Calculated properties

Calculations on Cs2Zr27Bi18N18 in P-6m2 with r²SCAN (remark: with spin-orbit coupling) yield an energy above the convex hull of competing phases of 93 meV atom⁻¹.
With r2SCANh, we obtain for CHf23N16O23U in Pm an energy above the convex hull of competing phases of 62 meV atom⁻¹.
With r²SCAN, we obtain for Br5I14IrNa2O14Y14 in P-1 an energy above the convex hull of competing phases of 79 meV atom⁻¹.
With r²SCAN, we obtain for BeIn2O4 in Pnma an energy above the convex hull of competing phases of 34 meV atom⁻¹.
With r²SCAN, we obtain for Ge25Si14Sn in P-4 an energy above the convex hull of competing phases of 19 meV atom⁻¹.
Calculations on BeAl2Si34C36 in Cm with r²SCAN yield an energy above the convex hull of competing phases of 29 meV atom⁻¹.
With r²SCAN, we obtain for ReSc2Si2 in P4/mbm an energy above the convex hull of competing phases of 6 meV atom⁻¹ and a Fermi-level density of states of 0.39 per eV per atom.
Calculations on AuBr24Cl12Sr12Tl11 in Imm2 with r2SCAN+rVV10 (remark: with spin-orbit coupling) yield an energy above the convex hull of competing phases of 72 meV atom⁻¹.